Computed values

## YZrP2 in P4/mmm
r2SCAN results
volume: 20.4 A^3/atom

## YNdSeS2 in Pnma
HSE06+D3 results
remark: 4f levels left out
calculated direct band gap: 1.15 eV
calculated band-gap energy (incl. SOC): 1.09 eV

## La23TcO48 in Pm
r2SCAN results
remark: the magnetic order is undecided
magnetic moment: 0.06 Bohr magnetons per atom

## Be2Y2O5 in C2/c
HSE06 results
calculated direct band gap: 6.00 eV

## SnIn2HgS6 in I4_1/amd
r2SCAN+rVV10 results
calculated band gap: 1.32 eV

## GaLaN(111) slab in P4/nmm
LDA results
surface energy σ: 0.94 J/m²

## ordered BiSe0.5S1.5(001) slab in Cmc2_1
r2SCAN+rVV10 results
surface energy σ: 0.28 J/m²

## Bi2SiS4 in Ccce
HSE06 results
calculated band gap: 1.32 eV

## orthorhombic HfCaO3
r2SCAN results
ρ: 6.97 g cm⁻³
energy relative to competing phases: -38 meV per atom
cohesive energy: 7.05 eV atom⁻¹

## CdTl4O3 in R-3m
r2SCAN results
shear modulus: 13 GPa
modulus of elasticity in tension: 33 GPa

## La2OS2 in R-3m
r2SCAN+rVV10 results
ρ: 4.86 g cm⁻³
energy relative to competing phases: 131 meV per atom
cohesive energy: 6.37 eV atom⁻¹

## In8Sc7AcF48 in P-1
r2SCAN0 results
ρ: 3.85 g cm⁻³
energy relative to competing phases: 25 meV per atom